Simulation summary

compound, symmetry, case, functional, remark, result
AlGaAu2Ca, I-4m2, -, PBEsol+D3(BJ), -, density of states within about 0.2 eV of the Fermi level 0.460 states/eV per atom
ScRbC2O6, R-3, -, DFT-HSE06, -, elastic Debye temperature 386.7 K
Sn7C3, Imm2, -, DFT-r2SCAN, without LO-TO splitting, top optical phonon 614 cm⁻¹
SnCa8GeP2, I4/mmm, 3 GPa, DFT-HSE06, -, calculated band gap 0.00 eV
PtRu3La2, R-3m, -, PBEsol+DMFT, -, largest lasting moment of a d shell in the paramagnet 0.170 μB; largest instantaneous moment of a d shell 1.562 μB; mass enhancement of the quasiparticles 1.223
Ba2Zn2SiSn, P-6m2, -, DFT (LDA), -, energy of formation -0.46 eV per atom
AlW3Ta4, Pmmm, -, SOGGA, -, density of states within about 0.2 eV of the Fermi level 0.529 states/eV per atom
PdSc2Mg2, I4/mmm, -, DFT-HSE06, -, density of states within about 0.2 eV of the Fermi level 0.393 states/eV per atom
PbPtS2Se, C2/m, -, r2SCAN+rVV10, -, lowest optical phonon at the zone centre (negative if imaginary) 15.56 cm⁻¹
PdYGe2, R-3m, -, DFT-PBEsol, -, lowest optical phonon at the zone centre (negative if imaginary) 120.1 cm⁻¹; resistivity from phonons at 300 K (in the basal plane) 25.87 μΩ cm; resistivity from phonons at 300 K (along c) 24.13 μΩ cm; electron-phonon coupling constant λ 0.464; electrons' mean free path at 300 K 7.418 nm
Al4Ru5Ti, P4/mmm, -, DFT-r2SCAN, -, density of states within about 0.2 eV of the Fermi level 0.714 states/eV per atom
SnHgCu2S2TeSe, Cm, -, DFT-PBEsol, -, calculated band gap 0.00 eV